Calculated properties

r2SCAN+rVV10 run on CaO2Cl2 (#12) finished: m*_h,b = 19 m₀
r2SCAN+rVV10 run on GdAg3Br6 (gadolinium silver bromide) (#5) finished: effective hole mass 4° away from the [10−1] direction = 0.59 m₀, effective hole mass 4° away from the [101] direction = 4.3 m₀, m*_h,b = 6.6 m₀
r2SCAN+U run on Zn2NiV3O8 (zinc nickel vanadium oxide) (#5) finished: m*_h,b = 1.9 m₀, valence-band hole effective mass at an angle of 11° to c = 2.8 m₀, effective mass of holes at 11° to the bc-plane normal = 8.5 m₀
r2SCAN+rVV10 run on C2H2ClN3 (#29) finished: effective mass of holes in the c direction = 12 m₀, m*_h,b = 15 m₀, m_h* along a = 16 m₀
DFT (r2SCAN) run on Pb4MgTi2WO12 (I4/mmm) finished: m* of holes parallel to the (001) plane = 0.54 m₀, effective mass of holes in the c direction = 0.47 m₀
r2SCAN+rVV10 run on BaAgMgCl6 (barium silver magnesium chloride) (#5) finished: m*_h,b = 2.0 m₀, hole effective mass at 3° from the a axis = 14 m₀
DFT (r2SCAN) run on Na2PbF6 (sodium hexafluoroplumbate(IV)) (#136) finished: m* of holes parallel to the (001) plane = 7.7 m₀, effective mass of holes in the c direction = 9.6 m₀
r2SCAN+rVV10 run on C16H14ClNO (#4) finished: hole effective mass at 4° from the a axis = 9.9 m₀, m*_h,b = 38 m₀, valence-band hole effective mass at an angle of 4° to the reciprocal axis c* = 46 m₀
r2SCAN+rVV10 run on SrZnAsCl (R-3m) finished: m* of holes parallel to the (001) plane = 0.53 m₀
DFT (r2SCAN) run on CdAg2SiSeS3 (#8) finished: m*_h,b = 0.56 m₀, m_h* along a = 1.1 m₀, m_h* (⊥ ab plane) = 11 m₀
r2SCAN+rVV10 run on SrNa2I2Br2 (#12) finished: m_h* along a = 0.56 m₀, m*_h,b = 3.8 m₀, m_h* (⊥ ab plane) = 13 m₀
r2SCAN+rVV10 run on Sr3Al2Bi4 (C2/c) finished: valence-band hole effective mass at an angle of 14° to the reciprocal axis c* = 0.085 m₀, m_h* perpendicular to that direction = 0.47 m₀
r2SCAN+rVV10 run on C5H10Br2O2 (#14) finished: m*_h,b = 4.0 m₀, hole effective mass at 2° from the a axis = 9.4 m₀, valence-band hole effective mass at an angle of 2° to the reciprocal axis c* = 32 m₀
r2SCAN+rVV10 run on Cs2CdTiS4 (cesium cadmium titanium sulfide) (#70) finished: m_h* along a = 0.90 m₀, effective mass of holes in the c direction = 2.0 m₀, m*_h,b = 6.5 m₀
r2SCAN+rVV10 run on LaSe2 (lanthanum diselenide) (#14) finished: effective mass of holes in the c direction = 0.13 m₀, m*_h,b = 0.22 m₀, m_h* along a = 19 m₀
r2SCAN+rVV10 run on C18H20N4O8 (#2) finished: m_h* along a = 7.0 m₀
DFT (r2SCAN) run on LaTaO4 (lanthanum orthotantalate) (#13) finished: hole effective mass at 34° from the a axis = 1.3 m₀, m*_h,b = 2.8 m₀, valence-band hole effective mass at an angle of 34° to the reciprocal axis c* = 3.3 m₀
DFT (r2SCAN) run on Rb2K2V2O7 (rubidium potassium vanadium oxide) (#12) finished: m*_h,b = 5.4 m₀, hole effective mass perpendicular to the bc plane = 5.7 m₀, effective mass of holes in the c direction = 11 m₀
DFT (r2SCAN) run on Cs2Li2CdF6 (cesium lithium cadmium fluoride) (#12) finished: effective mass of holes in the c direction = 3.6 m₀, m*_h,b = 6.8 m₀
DFT (r2SCAN) run on KCuF5 (potassium copper fluoride) (#74) finished: m*_h,b = 0.31 m₀, effective mass of holes in the c direction = 8.7 m₀, m_h* along a = 8.8 m₀
r2SCAN+rVV10 run on C18H16Cl2N2O2 (P-1) finished: m_h* along a = 2.8 m₀
r2SCAN+rVV10 run on C2H5CuO4P (#14) finished: m*_h,b = 6.9 m₀, valence-band hole effective mass at an angle of 17° to the reciprocal axis c* = 27 m₀, hole effective mass at 17° from the a axis = 48 m₀
r2SCAN+rVV10 run on SrMgCl4 (strontium magnesium chloride) (#88) finished: m* of holes parallel to the (001) plane = 3.0 m₀, effective mass of holes in the c direction = 41 m₀
r2SCAN+rVV10 run on C17H10Br2O4S (#2) finished: effective hole mass 18° away from the [1−1−1] direction = 10 m₀, effective hole mass 9° away from the [110] direction = 32 m₀
r2SCAN+rVV10 run on C10H6Cl6CuN2 (#15) finished: m_h* along a = 4.9 m₀, m*_h,b = 15 m₀
r2SCAN+rVV10 run on MgPuBr6 (magnesium plutonium bromide) (#162) finished: m* of holes parallel to the (001) plane = 4.2 m₀, effective mass of holes in the c direction = 1.7 m₀
r2SCAN+rVV10 run on BaCuScTe3 (Cmcm) finished: m_h* along a = 0.20 m₀, effective mass of holes in the c direction = 0.58 m₀, m*_h,b = 0.84 m₀
r2SCAN+rVV10 run on SrBi2S4 (strontium bismuth sulfide) (#166) finished: m* of holes parallel to the (001) plane = 0.90 m₀, effective mass of holes in the c direction = 14 m₀
r2SCAN+rVV10 run on AgZnBr3 (silver zinc bromide) (#12) finished: m*_h,b = 0.64 m₀, effective mass of holes at 19° to the bc-plane normal = 14 m₀, valence-band hole effective mass at an angle of 19° to c = 32 m₀
r2SCAN+rVV10 run on C8H8Cl2N4 (#2) finished: hole effective mass at 20° from the normal to the ac plane = 2.3 m₀, hole effective mass at 6° from the a axis = 3.6 m₀, m_h* (⊥ ab plane) = 7.2 m₀
r2SCAN+rVV10 run on C11H12F2O4 (#5) finished: m*_h,b = 1.5 m₀, effective mass of holes in the c direction = 33 m₀
DFT (r2SCAN) run on NaCaGdF6 (P3) finished: m* of holes parallel to the (001) plane = 30 m₀, effective mass of holes in the c direction = 8.4 m₀